r2SCAN+rVV10 run on C6H22Cl4N2Sn [P-1, No. 2] finished: bulk modulus = 14 GPa
r2SCAN run on La2Ni4SnAs3 [P-4m2] finished: unscreened plasma energy of free electrons = 3.68 eV, least unscreened plasma energy over polarisations = 2.80 eV, lowest plasmon = 15.18 eV, sunlight absorbed by an opaque piece = 48 %, daylight through a 10 nm film = 32 %, width of hyperbolic range = 0.00 eV
r2SCAN+rVV10 run on ClF3Sn [R-3, No. 148] finished: calculated band gap = 2.8 eV
r2SCAN run on AuCoGe2La [I-4m2, No. 119] finished: sizes of spin moments (with spin-orbit coupling, Co) = 1.74 μB, net spin moment (with spin-orbit coupling) = 1.71 μB per formula unit
r2SCAN run on NbO8Sr6 [Fm-3m, No. 225] finished: mean electron effective mass = 1.10 m_e
r2SCAN run on Ca2NiRhGa [Imm2] finished: mean Bader basin volume (Ca) = 14.2 Å³, mean Bader basin volume (Ni) = 21.4 Å³, mean Bader basin volume (Rh) = 27.5 Å³, mean Bader basin volume (Ga) = 21.4 Å³
r2SCAN run on Ba3CuZn3 [C2/m, No. 12] finished: field gradient Vzz (Cu) = 2.58 ×10²¹ V/m², field gradient's asymmetry (Cu) = 0.69, quadrupole coupling size (Cu) = 13.7 MHz, highest NQR line (Cu) = 7.39 MHz
HSE06 run on AlCuP2S6 [R3, No. 146] finished: calculated band gap = 3.2 eV